the Ge dangling bond backed by Si_2Ge, with added Cl, in the interface region of SiO2 on a strain-relaxed Si0.5Ge0.5(001) substrate (within Si0.5Ge0.5, 0.9 Å from interface no. 1) was studied in HISS (remark: one site in one model; shallow levels aren't counted; a lower structure may be missing), where its thermodynamically stable charge state for all Fermi levels in the Si0.5Ge0.5 gap equals 0.00 e.